| formula | theory | remark | single-step barrier height in enthalpy at 298 K [kJ/mol] |
|---|---|---|---|
| gas-phase reaction SeH(NCO) → Se + HNCO | ωB97M(2)//PBE0-D3(BJ) | not checked against measurements; the products need a change of spin | 177.9 |